Simulation summary

1. cubic Na3AsS3 (space group P2_13), As on the S site (As(S)), growth conditions giving the lowest defect formation energy: r²SCAN with HSE06 band edges formation energy ΔE_f with the Fermi level at the center of the bandgap 1.42 eV
2. monoclinic CaLaAgTe3 (space group P2_1/m), Zr atom occupying a La lattice site (Zr(La)), growth conditions giving the lowest defect formation energy: r²SCAN+rVV10 with HSE06 band edges formation energy ΔE_f with the Fermi level at the center of the bandgap 1.15 eV